Computed values

crystal  symmetry  case  theory  remark  result  measured
orthorhombic LiGaSSe  I212121  biaxial ε∥ = -1%, (010) plane  r2SCANh  -  theoretical direct band gap 3.826 eV; strain-induced change in total energy 0.949 meV per atom; average of the two in-plane principal stresses (tension taken as positive) -0.717 GPa  -
monoclinic SnPtS2Se2  C2/m  uniaxial strain ε = +0.8% along [001]  r2SCAN+rVV10  -  theoretical direct band gap 1.148 eV  -
tetragonal ZrSi4C5  I-4  at the lattice parameters of TiSi4C5  vdW-DF3-opt1  -  theoretical direct band gap 2.031 eV  -
BaTiP2S8  P-3  +3% biaxial strain in the (0001) plane  DD-RSH-CAM  -  theoretical direct band gap 1.937 eV  -
GaAlN2  Cm  +1.5% uniaxial strain along [100]  hybrid DFT (HSE06)  -  theoretical direct band gap 4.192 eV  -
Pb2Cd2SSe3  R3m  on the lattice of Sn2Cd2SSe3  DFT (r2SCAN)  -  theoretical direct band gap 1.002 eV  -
tetragonal MgCu2SnS4 (magnesium copper tin sulfide)  P-42m  at the lattice parameters of MgCu2SnSe4  DFT (r2SCAN)  doubtful: the gap is so narrow that the bands may be crossed or inverted  theoretical direct band gap 0.127 eV  unstrained MgCu2SnS4 (I-42m): band gap 1.6 eV
rhombohedral In2GaAlP4 (indium gallium aluminum phosphide)  R3m  at the lattice parameters of In2GaAlAs4  AK13  -  theoretical direct band gap 1.360 eV  -
trigonal HgGaBr (mercury gallium bromide)  P3m1  at the lattice parameters of HgGaCl  rev-vdW-DF2  doubtful: the gap is so narrow that the bands may be crossed or inverted  theoretical direct band gap 1.421 eV  -
K2Ba2BiSb  P-4m2  -2.25% biaxial strain in the (100) plane, other dimensions held  DSH  -  theoretical direct band gap 1.958 eV  -
Ga3VO7  R3m  -1% biaxial strain in the (11-20) plane  sX-LDA  -  theoretical direct band gap 4.994 eV  -
cubic CTe2 (carbon ditelluride)  Pa-3  at a pressure of 1.5 GPa  HSE06+D3(BJ)  -  theoretical direct band gap 1.330 eV  -